We ran optB88-vdW//rev-vdW-DF2 on the reaction BH3* → BH2* + H* on Ru(10-11) (remark: not checked against measurements) and found that its reaction energy for separately adsorbed reactants and products is -0.26 eV.